MS-B86bl run on PrCoSi [P4/nmm] (remark: doubtful: it includes the strain energy of another functional's geometry) finished: formation energy = -0.6 eV/atom